{"formula": "SnAgF6", "sg": "P-1", "case": "V_{Sn}^× center, supercell of 32 atoms", "xc": "GGA-PBEsol", "mean density of states in a window of roughly ±0.4 eV centred on E_F [states/eV per atom]": 0.448}
{"formula": "Zr2Hf3SSe9", "sg": "P3m1", "case": "Hf_{Zr}^× center (site 2 of 2), supercell of 45 atoms", "xc": "DD-r2SCANH", "theoretical widest DOS gap near the Fermi level E_F [eV]": 1.138, "theoretical HOMO-LUMO energy gap ΔE_HL [eV]": 1.138}
{"formula": "Zr2Al4C5", "sg": "C2/m", "case": "Br_{C} center (next to 6 Zr), site fraction 1/15", "xc": "GGA-PBEsol", "remark": "doubtful: it relaxed to a cell whose proportions differ from the given one's by over 8%", "mean density of states in a window of roughly ±0.4 eV centred on E_F [states/eV per atom]": 0.192}
{"formula": "Ga2Ta3N", "sg": "P4132", "case": "P_{N} center, x_P = 12.5%", "xc": "r²SCAN", "lattice parameter a [angstrom]": 7.034, "mean dopant–neighbour distance over the 6 closest atoms [angstrom]": 2.378, "change in average atomic volume [%]": 2.368}
{"formula": "PdCs2H2(001) surface", "sg": "Pnnm", "case": "film 10.8 angstroms in thickness", "xc": "HSE", "theoretical bandgap energy [eV]": 2.28}
{"formula": "Rh2B", "case": "(001) film, about 8 Å thick, with Au for the outermost Rh", "xc": "optB88-vdW", "mean density of states in a window of roughly ±0.2 eV centred on E_F [states/eV per atom]": 0.521}
{"formula": "Nb2PdSe3S3", "sg": "Cm", "xc": "r2SCAN+D3(BJ)", "mean interatomic distance between sulfur and its 3 nearest neighbouring atoms [angstrom]": 2.463, "mean interatomic distance between selenium and its 3 nearest neighbouring atoms [angstrom]": 2.597}
{"formula": "L12 CrPt3", "sg": "Pm-3m", "case": "Rh substituting for Cr, 1 in 8", "xc": "OFR2", "remark": "doubtful", "mean density of states in a window of roughly ±0.4 eV centred on E_F [states/eV per atom]": 1.213, "spin polarization P close to the Fermi level [%]": 41.56, "net spin magnetic moment per cell [Bohr magnetons]": 17.89, "maximum atom-resolved spin moment [Bohr magnetons]": 2.952}
{"formula": "Hf4C3", "sg": "R-3m", "case": "(10-11) surface, 5.6 Å film", "xc": "GGA-PBEsol", "surface energy [J/m2]": 3.38}
{"formula": "MoRh3Zn2", "sg": "P4/mmm", "case": "(110) surface, 8.0 Å film", "xc": "r2SCAN+rVV10", "surface energy [J/m2]": 2.51}
{"formula": "InBa2Te4", "sg": "P21/m", "xc": "PET-OMAD-S (machine-learned potential)", "formation enthalpy [eV atom⁻¹]": -1.10}
{"formula": "VScF6", "sg": "Fm-3m", "xc": "PBEsol+DMFT", "largest lasting magnetic moment of any d shell in the paramagnetic regime [Bohr magnetons]": 1.961, "maximum instantaneous local moment of a d shell [Bohr magnetons]": 2.079}
{"formula": "TiSi2-type Al2Ru", "case": "Mn_{Ru} center, x_Mn = 25%", "xc": "PBEsol+DMFT", "largest lasting magnetic moment of any d shell in the paramagnetic regime [Bohr magnetons]": 1.334, "maximum instantaneous local moment of a d shell [Bohr magnetons]": 2.242}
{"formula": "TaZrScO6", "sg": "P42nm", "xc": "TM", "remark": "doubtful: it includes the strain energy of another functional's geometry", "formation enthalpy [eV atom⁻¹]": -3.31}
{"formula": "AgTaHf", "sg": "P4/nmm", "case": "Mo_{Ta} center, site fraction 1/8", "xc": "optB88-vdW", "remark": "doubtful: it includes the strain energy of another functional's geometry", "substitutional energy [eV]": -0.29}
{"formula": "MnCa5P4(010) surface", "sg": "Cm", "case": "film 4.0 angstroms in thickness", "xc": "HSE12s", "remark": "not the ground state", "maximum atom-resolved spin moment [Bohr magnetons]": 4.409}